formula	system	functional	O-C separation at the saddle point for the dissociating bond [angstrom]	imaginary frequency of the transition state (magnitude, rigid slab) [1/cm]	Q_ads^TS (Bader, net) [e]	ΔZPE‡ (forward) [eV]
elementary step HCOOH* → CHOH* + O* on the Ir(111) surface precovered by 2.5 Me-amd nm⁻²	1.61 nm² cell, Me-amd: N,N'-dimethylacetamidinate	rev-vdW-DF2	2.06	344	-0.70	-0.03